trigonal Ba6Ca4O25V6 in P-3, trigonal was studied in r²SCAN, where its E_form equals -3.10 eV atom⁻¹.
Within r²SCAN+rVV10, triclinic Ag7GaMnSe8Sn3Te4 in P1, triclinic is found to have an E_form of -0.28 eV atom⁻¹.
(H3O)3(NO2)(NO3)4 in P63 was studied in r²SCAN+rVV10, where its E_form equals -0.60 eV atom⁻¹.
Within GGA-PBEsol, trigonal B12CaHf4Mo4Sn3 in P-3m1, trigonal is found to have an E_form of -0.70 eV atom⁻¹.
Measurements on GeMgO3 (phase not stated) find a formation enthalpy of -1208.3 kJ/mol (298 K). GeMgO3 ilmenite was studied in HSE, where its E_form equals -2.20 eV atom⁻¹.
triclinic B4BiO12Sc2Y in P1, triclinic was studied in HSEsol, where its E_form equals -2.92 eV atom⁻¹.
Within r²SCAN, tetragonal BiPt2Sm3Y2 in I-42m, tetragonal is found to have an E_form of -1.01 eV atom⁻¹.
monoclinic Hf4O10Te in P21, monoclinic was studied in r²SCAN, where its E_form equals -3.19 eV atom⁻¹.